Simulation summary

Formula, Space group, Case, Functional, Remark, DOS within ~0.2 eV of EF [states/eV per atom]
V2Fe, P-3m1, at 2.5 GPa, DFT (r2SCAN), -, 0.444
Cd4STe3, C2/m, -, DFT-PBEsol, -, 0.350
GaIn3As4, P-3m1, +4.5% shear strain between [1-100] and [0001], DFT-PBEsol, doubtful, 0.421
CsBiN, C2/m, +2% biaxial strain in the (010) plane, AM05, -, 0.627